First-principles data

compound; case; functional; remark; result
addition MoOF₄(g) + BH₃(g) → MoH(BH₂O)F₄(g); -; PBE0-D3(BJ)//ωB97X-D3(BJ); "not checked against measurements; a species has a lower, rearranged form"; reaction enthalpy at 298 K 3.1 kJ/mol
the gas-phase reaction MoF4 + H2 → MoHF3 + HF; -; CCSD(T)//PBE0-D3(BJ); not checked against measurements; reaction enthalpy at 298 K 52.5 kJ/mol
the gas-phase reaction RuCp(dmpd) + NH3 → RuCp(NH2) + Hdmpd; dmpd: 2,4-dimethylpentadienyl; PBE0-D3(BJ); not checked against measurements; "reaction enthalpy at 298 K 215.3 kJ/mol; reaction entropy at 298 K and 1 bar 73 J/(mol K)"
gas-phase reaction Si(CH3)3(N(C(CH3)(NCH3))(CH3)) → CH3NC(CH3)NCH2 + SiH(CH3)3; -; RPBE//PBE0-D3(BJ); not checked against measurements; reaction enthalpy at 298 K 113.2 kJ/mol
addition VOCl₃(g) + CH₃OH(g) → V(CH₃O)(OH)Cl₃(g); -; CCSD(T)//ωB97X-D3(BJ); not checked against measurements; reaction enthalpy at 298 K 53.5 kJ/mol
gas-phase reaction BH2N(CH3)2 → BN(CH3)2 + H2; -; r²SCAN+rVV10//PBE0-D3(BJ); not checked against measurements; reaction enthalpy at 298 K 317.8 kJ/mol
gas-phase reaction Hdmpd → CH3C(CH3)CHCCH2 + CH3; Hdmpd: 2,4-dimethyl-1,3-pentadiene, dmpd: 2,4-dimethylpentadienyl; r²SCAN+rVV10//PBE0-D3(BJ); -; reaction enthalpy at 298 K 320.7 kJ/mol
gas-phase oxidative addition Cu(hfac) + SiH4 → CuH(SiH3)(hfac); hfac: hexafluoroacetylacetonate; r²SCAN-D4//ωB97X-D3(BJ); "the same calculation in ωB97M-V missed its lab check on transition metals' reaction enthalpies; a species has a lower, rearranged form; a species is a high-lying triplet, not what would really form"; reaction enthalpy at 298 K 136.6 kJ/mol